Task: estimate the GGA-PBEsol result for AlB2 (P6/mmm, No. 191).
Answer: electron mean free path at room temperature 29.13 nm